First-principles data

gas-phase dissociative ionization e⁻ + MoCl4(OMe) → MoCl3(OMe)⁺ + Cl + 2 e⁻ by B2GP-PLYP-D3(BJ)//ωB97X-D3(BJ) (remark: not checked against measurements) => thermochemical threshold at 0 K 10.37 eV
BCl2⁻ formation through loss of neutral AsH3 in DEA to gaseous BCl2(AsH3) by ωB97M-V//ωB97X-D3(BJ) (remark: not checked against measurements) => thermochemical threshold at 0 K -1.05 eV
gas-phase dissociative electron attachment e⁻ + (CH2SiH2)2 → C2H7Si2 (SMILES [CH]1[SiH2]C[SiH2]1) + H⁻, parent molecule: 1,3-disilacyclobutane by CCSD(T)//ωB97X-D3(BJ) (remark: not checked against measurements) => thermochemical threshold at 0 K 3.46 eV
gas-phase dissociative ionization e⁻ + TeH(NHMe) → Te(NHMe)⁺ + H + 2 e⁻ by r2SCAN-D4//ωB97X-D3(BJ) (remark: not checked against measurements; a ground state's spin is unsure) => thermochemical threshold at 0 K 10.19 eV
the gas-phase ion-pair formation e⁻ + CF2BrCF2Br → CF2BrCF2⁺ + Br⁻ + e⁻, parent molecule: 1,2-dibromotetrafluoroethane by CCSD(T)//ωB97X-D3(BJ) (remark: not checked against measurements) => thermochemical threshold at 0 K 8.41 eV
the gas-phase dissociative electron attachment e⁻ + SiF(NMe2)2 → Si(NMe2)2 + F⁻ by ωB97M-V//ωB97X-D3(BJ) (remark: not checked against measurements) => thermochemical threshold at 0 K 1.20 eV
appearance of O⁺ from gaseous SiOCl(OH) under electron impact (co-products: SiCl(OH) + 2 e⁻) by PBE0-D3(BJ)//ωB97X-D3(BJ) (remark: not checked against measurements) => thermochemical threshold at 0 K 19.24 eV
SF3 + F⁻ channel of DEA to gaseous SF4 by r2SCAN-D4//ωB97X-D3(BJ) (remark: not checked against measurements) => thermochemical threshold at 0 K 0.67 eV
the gas-phase dissociative electron attachment e⁻ + RuI(CO)2 → RuI(CO)⁻ + CO by r2SCAN-D4//ωB97X-D3(BJ) (remark: not checked against measurements) => thermochemical threshold at 0 K -0.18 eV
the gas-phase dissociative electron attachment e⁻ + IrFCl3 → IrCl3 + F⁻ by PBE0-D3(BJ)//ωB97X-D3(BJ) (remark: not checked against measurements) => thermochemical threshold at 0 K -0.06 eV
gas-phase dissociative ionization e⁻ + BCl(NMe2)2 → BCl(NMe2) + NMe2⁺ + 2 e⁻ by PBE0-D3(BJ)//ωB97X-D3(BJ) (remark: not checked against measurements; a ground state's spin is unsure; the ion is taken intact, though it has a lower isomer) => thermochemical threshold at 0 K 13.25 eV
gas-phase dissociative ionization e⁻ + SiH3(StBu) → SiH3 + StBu⁺ (rearranged) + 2 e⁻ by ωB97M-V//ωB97X-D3(BJ) (remark: not checked against measurements) => thermochemical threshold at 0 K 9.96 eV